We ran r2SCAN meta-GGA on interstitial hydrogen near the interfaces of SiO<sub>2</sub> with the two polar faces of Al<sub>0.25</sub>Ga<sub>0.75</sub>N (within amorphous SiO<sub>2</sub>, 3.6 Å from interface 1 (Al<sub>0.25</sub>Ga<sub>0.75</sub>N (0001), metal face, against SiO<sub>2</sub>), bonding to 1 O for Q = +1 and to 1 Si for Q = -1) (remark: one site in one model; one charge is only metastable; the defect moves or rebonds away from this site; not converged with the cell's size; its depth differs with its charge; the same calculation in HSE06 missed its lab check) and found that its transition level above valence band of Al0.25Ga0.75N (+1/0) is 3.74 eV. When intact adsorbed AlH3(NMe3) on Ir(111), with a quarter layer of O in fcc hollows (2×2) (coverage 0.98 per nm²) is calculated with r2SCAN on r2SCAN+rVV10 geometries (remark: at best metastable, as a reacted form is lower), the work function with the adsorbate is 6.43 eV. We ran HISS on a complex of the H interstitial and a W dopant on a Hf site in HZO (Pc) (spin-polarized, total moment 2 μB at charge state -1 and 1 μB at charge state -2, not the lowest-energy structure but a metastable one at charge state -2) (remark: this method missed its lab check) and found that its transition level above valence band (-1/-2) is 5.54 eV and its transition level below conduction band (-1/-2) is 0.95 eV. When initially clean monoclinic WO<sub>3</sub>(001) with 2.8 O atoms per nm² replaced by S (1.08 nm² slab cell) is calculated with RPBE//r2SCAN+rVV10, the shift of the vacuum level from the unmodified surface (against the potential deep in the slab) is -0.54 eV. We ran r2SCAN+rVV10 on the reaction Si-C + HBr → Si-Br + H-C of one molecule with one Si-C bond in a-SiC:H (42 at.% H, Si<sub>40</sub>C<sub>44</sub>H<sub>60</sub>) (site: 1.88 Å Si–C bond (typical), attacked Si CN 4 (C), leaving C with 2 H and 2 Si neighbours at 107°, 108° and 111° to the bond, transition state) (remark: the glass is a bond-switching model; a higher saddle may lie on the way) and found that its Bader charge of the attacked Si is 2.54 e, its Bader charge of the leaving C is -0.68 e, its Bader charge of the molecule's Br is -0.59 e and its Bader charge of the transferred H is -0.14 e. When In on Ge's site next to a vacancy of Ge in diamond-cubic Ge (Fd-3m) (net spin 0 μB at charge -1 and 1 μB at charge -2) is calculated with DD-r2SCAN (remark: it has rearranged away from the named sites; the spin is unsure; depends on the cell's size), the transition level above valence band (-1/-2) is 0.38 eV and the transition level below conduction band (-1/-2) is 0.33 eV. When the step running along the [010] direction on the (100) facet of cobalt (Fm-3m) (vicinal model: unreconstructed (501), single-height steps, terrace width = 8.7 Å) is calculated with r2SCAN+rVV10 on rescaled PBEsol geometries (remark: such dipoles came out smaller than the few measured ones), the step dipole moment per period (positive if it lowers the work function) is 0.106 D. When a Cl atom (bonded to Ti; one of 2 alike) of intact adsorbed TiCl4 on monoclinic ZrO<sub>2</sub>(-111) hydroxylated to 4.5 bridged OH groups/nm² (coverage = 0.75/nm2) is calculated with r2SCAN ΔSCF on r2SCAN+rVV10 geometries (remark: its lab check passed, but had no case like this; a bond of the surface opens), the core-level Cl 2p3/2 binding energy (from the vacuum level of the adsorbate-free surface, calibrated to one measured line) is 202.84 eV. We ran rev-vdW-DF2 on the surface reaction RuO<sub>4</sub>* → RuO<sub>3</sub>* + O* on the (110) face of CsCl-type RuSi with mixed Ru–Si termination and 16.5 preadsorbed Ru per nm² (slab cell with a surface area of 0.97 nm²) (remark: this method missed its lab check on clean surfaces' barriers; the surface itself rearranges; the program warned about an electronic state) and found that its energy of the transition state relative to the gas-phase reactant is -6.70 eV and its energy of the transition state less that on the clean surface, both relative to the gas is -2.84 eV. When the P interstitial in zirconium silicate (I4<sub>1</sub>/amd) is calculated with HSE06 hybrid DFT, the distance from the P atom to its nearest neighbour, O (charge +3) is 1.59 Å, the distance from the P atom to its nearest neighbour, O (charge +1) is 1.74 Å, the distance from the P atom to its nearest neighbour, O (charge -1) is 1.88 Å and the distance from the P atom to its nearest neighbour, Si (charge -3) is 2.15 Å. When the removal of one surface atom as H2O(g) on rearranged form of amorphous SiO2 with OH, after adsorbing 1.4 HF per nm² (1.45 nm² cell) is calculated with RPBE//r2SCAN+rVV10 (remark: not checked against measurements; a rebuilt layer, which a real surface needn't reach; an upper bound; one patch of a glass that a learned potential made), the removal energy (at the easiest site found, with any ligands taken from the surface) is 0.34 eV. When O on C's site with added H near the interface of nitrided SiO2 on the polar faces of 4H-SiC (3.3 Å into the 4H-SiC from interface 1, the Si face, (0001), of 4H-SiC against nitrided SiO2) is calculated with HSE06 hybrid DFT (remark: one site in one model), the net spin moment (charge state +2) is 1 μB and the largest Hirshfeld spin of one atom, on Si (charge state +2) is 0.39 μB. When the reaction MoH2Cp2* → MoH2(Cp)* + (Cp)* on Mo(321) precovered with 1.8 (Cp) per nm² (slab cell with a surface area of 1.67 nm²) is calculated with harmonic transition-state theory on r2SCAN+rVV10//rev-vdW-DF2 (remark: the same calculation in rev-vdW-DF2 missed its lab check on clean surfaces' barriers; the barrier may be far too high, as the path may not begin at the reactant's lowest pose; any barrier to entering the layer is left out; may be too fast, as any rise to the separated fragments isn't counted), the log10 of the reaction probability per collision from the gas (300 °C, if the layer doesn't block it) is 0.0. We ran r2SCAN meta-GGA on an O atom (bonded to 2 In and 2 Zn; to 2 In and 1 Zn without the defect; 2.60 Å from the defect) at an O vacancy holding two H (charge 0; as one H on metal and a hydroxyl; the missing O was bonded to 3 In; nearest metals In at 2.0 Å, In at 2.2 Å, In at 2.3 Å, Zn at 3.0 Å and In at 3.2 Å) in InGaZnO<sub>4</sub> (amorphous) (remark: not checked against measurements; a learned potential made the glass; includes a lasting rearrangement of the glass; with the core hole its sign may differ) and found that its initial-state O 1s binding-energy shift (relative to its element's mean in the defect-free film) is -0.21 eV and its initial-state O 1s binding-energy shift (relative to the same atom without the defect) is 0.73 eV. We ran r2SCAN ΔSCF on r2SCAN+rVV10 geometries on an F atom (bonded to 2 Cu of the surface; one of 2 alike) of reacted NF3 (split into FN (on Cu) and 2 × F (on Cu)) on bare Cu(100) (coverage 0.99 per nm²) (remark: its lab check passed, but had no case like this; other products may be lower) and found that its core-level F 1s binding energy (from the Fermi level, calibrated to one measured line) is 682.79 eV. We ran harmonic transition-state theory on r2SCAN+rVV10//rev-vdW-DF2 on the reaction Ru(cymene)(chd)* → Ru(chd)* + cymene* on Ru(0001) precovered with 5.0 H per nm² (1.59 nm² cell, chd: 1,3-cyclohexadiene, cymene: p-cymene) (remark: the same calculation in rev-vdW-DF2 missed its lab check on clean surfaces' barriers; the search may have missed a lower arrangement of the layer; any barrier to entering the layer is left out; DFT didn't follow the whole path; may be too fast, as any rise to the separated fragments isn't counted) and found that its log10 of the reaction probability per collision from the gas (300 °C, if the layer doesn't block it) is 0.0. When tantalum trialuminide (I4/mmm) (D0_22, (001)[010] shear superposed on 4 GPa hydrostatic pressure, other stresses relaxed, stress and strain counted from the hydrostatically loaded cell) is calculated with r2SCAN meta-GGA (remark: past the first instability in r2SCAN), the stiffness of the softest long-wavelength acoustic wave (at 24.5% shear strain) is 11.4 GPa. When Sb_Si substitution at the coincidence-site-lattice interface between tetragonal MoSi<sub>2</sub>(110) and bcc Ta(110) (one solute per 1.06 nm² of interface, lattice-matched at 3:7 surface cells with a 24.7° twist, mismatch strain of 1.4% and -3.1% taken up by Ta) is calculated with RPBE (remark: the same calculation in r2SCAN missed its lab check; an idealized interface, with no sites tried inside the Ta; the conductor would break within itself first), the Rice-Wang change in the work of separation per solute atom (negative if embrittling) (solute on the MoSi2 fracture surface) is -2.12 eV. We ran harmonic transition-state theory on r2SCAN+rVV10//rev-vdW-DF2 on the reaction Cu(iPr-amd)* → Cu(CH3CH(CH2)NC(CH3)NCH(CH3)CH3)* + H* on Al-terminated θ-CuAl2(001) precovered with 1.1 iPr-amd per nm² (1.83 nm² cell, iPr-amd: N,N'-diisopropylacetamidinate) (remark: the same calculation in rev-vdW-DF2 missed its lab check on clean surfaces' barriers; may be too fast, as any rise to the separated fragments isn't counted) and found that its log10 of the forward rate constant in s⁻¹ (200 °C) is -3.5, its log10 of the forward rate constant in s⁻¹ (300 °C) is -0.8, its log10 of the forward rate constant in s⁻¹ (400 °C) is 1.2 and its log10 of the reaction probability per collision from the gas (300 °C, if the layer doesn't block it) is 0.0. When Si-substituted Hf site at the (100) twin boundary of monoclinic-phase HfO<sub>2</sub> (most stable site, charge 0, one solute atom per 1.10 nm²) is calculated with r2SCAN meta-GGA, the shortest Si-O distance from the solute is 1.64 Å, the Bader charge of the Si solute is 3.28 e and the Voronoi volume of the Si solute is 7.5 Å³. We ran r2SCAN meta-GGA on the pair of substitutional Ti on the Al site and off-centre substitutional O on the Ni site in nickel monoaluminide (Pm-3m) (isostructural with CsCl, 108 sites per supercell, pair at 1.97 Å with a nominal site separation of 2.48 Å, coordination shells sharing 3 host atoms, 3 aluminum and 1 nickel atoms around the oxygen) and found that its shortest O-Al distance is 1.95 Å and its displacement of O off the lattice site is 1.21 Å. When a C atom (bonded to H and 2 C, and to W of the surface; C-C 1.49 to 1.50 Å, C-surface W 2.36 Å) of intact adsorbed RuCp2 on bare W(110) (coverage 0.88 per nm²) is calculated with r2SCAN ΔSCF on r2SCAN+rVV10 geometries (remark: not checked against measurements; partly dissociated, with a bond stretched by over 18%), the core-level C 1s binding-energy shift (relative to C bonded to H, 2 C and Ru in gaseous RuCp2, after adding the adsorbate-free surface's work function) is -0.90 eV, the initial-state part of the C 1s shift (relative to C bonded to H, 2 C and Ru in gaseous RuCp2, after adding the adsorbate-free surface's work function) is 1.78 eV and the final-state (screening) part of the C 1s shift (relative to C bonded to H, 2 C and Ru in gaseous RuCp2, after adding the adsorbate-free surface's work function) is -2.68 eV. We ran r2SCAN+rVV10 on a shorted capacitor of wurtzite Zn0.67Mg0.33O (0001) between Zr(0001) electrodes (8 cation planes thick, ordered alloy with zigzag chains of the rarer cation, hcp Zr strained to fit the film, single domain, planes counted from the interface that the polarization points away from) (remark: not checked against measurements; an interface reacted) and found that its out-of-plane polar cation-anion offset in cation plane 7 is 0.69 Å and its out-of-plane polar cation-anion offset in cation plane 8 is -3.04 Å. When the reaction CH3CH(CH3)N* → CH3C(CH3)N* + H* on Al/Cu-terminated η2-CuAl(001) (axes b < c < a) is calculated with rev-vdW-DF2, the C-H distance in the transition state (breaking bond) is 1.62 Å, the magnitude of the transition state's imaginary frequency (rigid slab) is 567 cm-1, the net Bader charge on the adsorbate in the transition state is -1.62 e and the zero-point correction to the forward barrier is -0.16 eV.